Computed values

Calculations on C14H12Co3N2O12 (P-1, #2) with r²SCAN+rVV10 yield an elastic tensor component C24 of -3.8 GPa, an elastic tensor component C25 of -1.8 GPa, an elastic tensor component C26 of 4.6 GPa, an elastic tensor component C34 of -16.1 GPa, an elastic tensor component C35 of -12.2 GPa and an elastic tensor component C36 of 3.8 GPa.

Calculations on SrY3 (P-6m2) with r2SCAN yield a heat of formation of 0.10 eV per atom.

Calculations on CaPdZn (P-62m) with r2SCAN yield a nearest-neighbour Pd–Zn distance of 2.67 angstrom and a nearest-neighbour Ca–Pd distance of 2.93 angstrom.

Calculations on Hf2PdGa2 (P4/mbm, #127) with r2SCAN yield a DOS at the Fermi level of 0.36 per eV per atom.

With r²SCAN+U+rVV10, we obtain for Tl2In2CrCl6 (C2/m, #12) a magnitude of the Cr spin magnetic moment with spin-orbit coupling of 3.45 Bohr magnetons.

With r²SCAN shifted to the HSE06 gap, we obtain for PdSc3O6 (R-3, #148) a no(589 nm) of 2.35 and a real part of the refractive index for E ∥ c at 589 nm of 2.38.

With r2SCAN, we obtain for La6FeAu2 (P21/c, #14) a La 5d partial density of states at the Fermi level per eV per La atom of 1.06, a La 4f partial density of states at the Fermi level per eV per La atom of 0.11, a Fe 3d partial density of states at the Fermi level per eV per Fe atom of 0.62 and an Au 5d partial density of states at the Fermi level per eV per Au atom of 0.051.

Calculations on Cs3Ta2S11 (P21/c, #14) with r²SCAN+rVV10 yield a distance between nearest sulfur atoms of 2.08 angstrom, a nearest-neighbour Ta–S distance of 2.22 angstrom and a nearest-neighbour Cs–S distance of 3.40 angstrom.